DFT results

[rev-vdW-DF2] HNEt2 adsorbed on Ru(0001), with a quarter layer of O in hcp hollows (2×2), coverage 0.99 per nm², intact: shortest adsorbate–surface N–Ru distance = 2.33 angstrom